compound	space group	method	remark	static relative permittivity
MgY4Se7	Cm	PBEsol	doubtful	20.4